[r2SCAN with independent particles and HSE06's gap, at 589 nm] normal spinel Mg2SnO4 in Fd-3m, gap: HSE06, wavelength: 589, thickness: 500: refractive index at 589 nm (for photon energies below the direct gap) = 1.86, optical birefringence at λ = 589 nm (provided ħω is below the direct bandgap) = 0.000
[r²SCAN] Fe12 Ga3 Rh16 in Fm-3m: shear modulus of elasticity = 98 GPa, E-modulus = 254 GPa
[r2SCAN+rVV10] Cu1 Te3 Y4 in Pm-3m: crystallographic density Dx = 5.98 g cm⁻³, formation energy ΔEcp relative to the most competing phases = 144 meV/atom, E_coh = 4.75 eV/atom, DOS at the Fermi level = 0.60 per eV per atom
[r2SCAN+U] Cu3 O12 Sn2 Ta2 (100) surface in Pn-3: specific surface energy = 1.37 J m-2
[HSE] Al2 Mg1 S2 Se1 Te1 in R3m: calculated lowest direct bandgap = 2.51 eV
[r2SCAN+rVV10] O2 Rb1 Sc1 in P6_3/mmc: crystallographic density Dx = 4.67 g cm⁻³, formation energy ΔEcp relative to the most competing phases = -48 meV/atom, E_coh = 5.69 eV/atom
[r2SCAN+U+rVV10] Fe6 O7 (001) surface in C2: specific surface energy = 0.35 J m-2
[r²SCAN] Mn1 V2 in P-3m1, H_{i}: ΔM_tot of the cell on adding one H atom = 0.16 μB
[r2SCAN+rVV10] Mg2CdZn2Se5 in Imm2: volume per atom = 25.0 Å³ per atom
[HSE] Ge1 O4 Pb1 in I4_1/a: calculated lowest direct bandgap = 1.17 eV
[PBE0] Y5AlSi6O21 in P1: calculated bandgap energy = 7.22 eV
[r²SCAN] Lu2PtSi3 in P6/mmm, (10-11) surface: specific surface energy = 1.49 J m-2
[r²SCAN] Ba4 Mn8 O27 Sr5 Ti1 in R3m: calculated bandgap energy = 2.36 eV
[r²SCAN] Cs1 Sc2 Te2 Zr1 in P4/mmm: volume per atom = 29.4 Å³ per atom
[HSE] H3 Na1 O4 Si1 in P-31c: calculated bandgap energy = 7.14 eV
[HSE06+D3] K2 S4 Se1 in C2/m: calculated bandgap energy = 1.65 eV
[HSE] Ge1 Si8 in F-43m: magnetic moment per atom = 0.00 Bohr magnetons per atom
[r²SCAN] Co1 Pt6 in P-3m1: crystallographic density Dx = 19.68 g cm⁻³, formation energy ΔEcp relative to the most competing phases = 55 meV/atom, E_coh = 5.58 eV/atom, DOS at the Fermi level = 1.35 per eV per atom
[r²SCAN] Cs2 Hf2 O6 Pb1 in R3: magnetic moment per atom = 0.00 Bohr magnetons per atom
[r2SCAN+rVV10] TlSe-type TlInS2: bulk modulus = 35 GPa
[r2SCAN+U] Al1 Co3 La4 O12 in R-3c: crystallographic density Dx = 7.14 g cm⁻³
[r2SCAN+rVV10] ZnGa2TeSe3 in P1: bulk modulus = 44 GPa
[r²SCAN] Mg5 S1 Se3 Te1 in P2_1: shear modulus of elasticity = 17 GPa, E-modulus = 46 GPa
[GGA-PBEsol] B1 Co1 V1 in Pnma: crystallographic density Dx = 7.24 g cm⁻³, formation energy ΔEcp relative to the most competing phases = 7 meV/atom, DOS at the Fermi level = 0.93 per eV per atom